First-principles data

compound; space group; case; theory; remark; result
Al2 La1 Pd5 (100) surface; I4/mmm; slab thickness = 10.4 Å; HSE06; doubtful: it includes the strain energy of another functional's geometry; surface energy per unit area 1.4 J m-2
Au1 Pt2 Y3 Zn3 (10-10) surface; P-62m; slab thickness = 18.9 Å; OFR2; -; theoretical bandgap 0.0 eV
LiReO3; R3c; neutral Li-on-Re antisite, 40-atom cell, from the pure elements; OFR2; doubtful: it includes the strain energy of another functional's geometry; defect formation energy -1.8 eV
Al1 In2 Te3; C2/m; -; r2SCAN+D3(BJ); -; hole effective mass m_h* harmonically averaged over directions 0.557 m_0
Al1 Au1 Ti1; I4mm; In replacing Al (InAl), substitution level 1/9; HSE06; -; density of states within about 0.4 eV of the Fermi energy 0.398 states/eV per atom
Al1 As4 B1 Ga2 (11-20) surface; R3m; slab thickness = 5.8 Å; LDA; -; electron affinity 4.6 eV
In1 La1 O4 Rb1 Tl1; P2/m; -; HSE06; -; mean interatomic distance between thallium and its 6 nearest neighbouring atoms 2.970 Å
Fe1 O5 P1 Zn1; P-1; neutral vacant O site (VO) (site 4 of 5), 32-atom supercell, referenced to the pure elements; HSE06; doubtful: it includes the strain energy of another functional's geometry; defect formation energy 4.5 eV
Al1 Ca2 Zn7; P-4m2; -; HSE06; -; density of states within about 0.4 eV of the Fermi energy 0.414 states/eV per atom
Se4 Sn1 Zn2; I-42m; Ti replacing Sn (TiSn), substitution level 1/5; SevenNet-l3i5 (machine-learned potential); -; ΔE_sub -1.6 eV
C1 N2 Nb2 Ti1 (110) surface; I4/mmm; slab thickness = 4.3 Å; MACE-MPA-0 (machine-learned potential); -; surface energy per unit area 1.6 J m-2
In1 Li1 O7 P2; P2_1; -; HSE06; -; "theoretical largest energy gap near the Fermi level 6.208 eV; theoretical highest occupied to lowest unoccupied eigenvalue gap 6.208 eV"
Cu1 Pt1 Ta1 Zn1 (110) surface; F-43m; slab thickness = 4.3 Å; PBEsol; -; density of states within about 0.2 eV of the Fermi energy 0.806 states/eV per atom
Ag2 Al2 Sr1 (100) surface; I4/mmm; slab thickness = 6.5 Å; rev-vdW-DF2; doubtful: it includes the strain energy of another functional's geometry; surface energy per unit area 1.0 J m-2
Ag1 Cu5 Sb2 Sn2; Pm; -; PET-OMat-S (machine-learned potential); -; E_form 0.1 eV per atom
As1 Ge1 W1 (100) surface; C2/m; slab thickness = 12.0 Å; HSE06; -; theoretical bandgap 0.0 eV